{"formula": "first transition state in the aqueous cleavage of the Si-Si bond of Si(OH)3-SiH3 (a cluster model of silicon) by HF", "case": "4 further explicit waters, etchant at 1 mol/L, associative path; at this point: Si-F forms", "xc": "B3LYP-D4/C-PCM", "Si-Si distance (bond to the leaving group) [Å]": 2.332, "magnitude of the imaginary frequency [cm-1]": 119, "Si-F distance (forming bond) [Å]": 2.286, "angle between the forming bond and the bond to the leaving group [degrees]": 77}